Simulation summary

| Compound | Symmetry | Method | Calculated bandgap [eV] |
|---|---|---|---|
| InTa2S4 | R-3m | r2SCAN+rVV10 | 0.0 |
| ordered In0.25Al0.75As | P-43m | GW (G0W0@r2SCAN) | 2.4 |
| Ba3Zr2Te2S5 | I4/mmm | HSE | 0.9 |
| Ba2NiTiO6 | P-3m1 | HSE | 3.1 |
| LiCaSb | Pnma | HSE | 1.2 |
| KGa2H2Te | Cm | r²SCAN | 1.4 |
| BaNi2Ge | Pnma | r²SCAN | 0.0 |
| RbNa3TiS4 | R3m | HSE | 3.9 |
| NaTl2GaF6 | P21 | HSE | 4.7 |
| Ti6BePb2 | P-62m | r²SCAN | 0.0 |
| K2(IO3)(NO3) | R3 | DD-r2SCANH with spin-orbit coupling | 7.4 |
| RaHfS3 | P63/mmc | r2SCAN+rVV10 | 0.5 |